vdW-DF run on Hg1 Se1 Sn1 Te1 (P63mc, No. 186) finished: mean atomic volume = 38.1 Å^3/atom